We ran r2SCAN+rVV10 on a free-standing rutile (P42/mnm) GeO₂(101) slab with 5 cation layers (bare) (remark: not checked against measurements) and found that its surface energy (mean of both faces) is 2.06 J/m², its energy relative to the bulk rutile (P42/mnm) phase is 597.2 meV per cation and its magnitude of the difference between its faces' vacuum levels is 0.00 eV.

When a free-standing 0.21 nm thick (110) film of cubic ruthenium monosilicide (RuSi) (Pm3̄m) (1 atomic layer, 300 K, current along [001]) is calculated with PBEsol on rescaled r2SCAN geometries (remark: not checked against measurements), the ballistic conductance per width (Fermi level shifted by -0.2 eV) is 3.54 G₀/nm, the ballistic conductance per width (Fermi level shifted by -0.1 eV) is 3.73 G₀/nm, the ballistic conductance per width (Fermi level shifted by +0.1 eV) is 4.24 G₀/nm and the ballistic conductance per width (Fermi level shifted by +0.2 eV) is 4.22 G₀/nm.

We ran HSE06+D3(BJ)//r2SCAN+rVV10 on a Cu monomer on bare GaAs(110) (unreacted with the surface) (remark: the same calculation in r2SCAN+rVV10 missed its lab check) and found that its binding energy against the free atom (positive if bound) is 2.12 eV.

When the reaction [C2H5O]* + Mo(cht)(CO)3 → [C2H5O]Mo(cht)(CO)2* + CO (Mo(cht)(CO)3 = tricarbonyl(cycloheptatriene)molybdenum) at a full inhibitor layer of ethanol (bound by EtOH → C2H5O* + ½ H2; 5.9 per nm²), less one molecule per cell, on bare Mo(110) slab (1.54 nm² cell) is calculated with optB88-vdW//r2SCAN+rVV10 (remark: not checked against measurements; from a constrained structure, not a true saddle; the reference layer relaxed to a lower form; the top may be a constrained point on the way into the layer), the transition-state energy (relative to the separated reactants) is 0.80 eV.

We ran HSE06 on r2SCAN geometries on a Ga atom (bonded to 4 O at 1.83 to 1.86 Å) in amorphous InGaZnO4 of low density (5.53 g/cm³) (defect-free, quenched sample 1) (remark: such values missed their lab check; a learned potential made the glass) and found that its quadrupole coupling C_Q of ⁷¹Ga is 13.3 MHz.

When the reaction C4H10O3P* + H2 → BuPO3H2 + H* at a full inhibitor layer of butylphosphonic acid (bound by BuPO3H2 + OH* → PC4H10O3* + H2O; 3.4 per nm²) on a-SiO₂ (4.1 OH/nm²) (1.45 nm² cell) is calculated with rev-vdW-DF2//r2SCAN+rVV10 (remark: r2SCAN+rVV10 missed its lab check on layers' densities and losses; one patch of a glass that a learned potential made; the slab has a lower form), the activation barrier (from the adsorbed state) is 1.50 eV, the transition-state energy (relative to the separated reactants) is 1.39 eV, the reaction energy (from the separated reactants to the adsorbed products) is 0.50 eV, the reaction energy (from the separated reactants to the separated products) is 1.70 eV and the desorption energy of the gaseous product is 1.20 eV.

When hexagonal Cu₄Zr₃Ge₂ (P6̄2m) (r2SCAN structure) is calculated with PBEsol + Boltzmann transport with a constant mean free path (remark: not checked against measurements), the transverse orbital magnetoresistance Δρ/ρ (averaged over three axes, with field times mean free path at 100 T nm) is 2.3 %, the transverse orbital magnetoresistance Δρ/ρ (averaged over three axes, with field times mean free path at 1000 T nm) is 72 %, the longitudinal orbital magnetoresistance Δρ/ρ (averaged over three axes, with field times mean free path at 100 T nm) is 0.70 % and the longitudinal orbital magnetoresistance Δρ/ρ (averaged over three axes, with field times mean free path at 1000 T nm) is 9.3 %.

We ran PW6B95-D3(BJ)//ωB97X-D3(BJ) on the gas-phase oxidative addition CoCp(CO) + HI → CoHCpI(CO) (remark: the same calculation in ωB97M-V missed its lab check on transition metals' reaction enthalpies) and found that its reaction enthalpy at 298 K is -82.3 kJ/mol.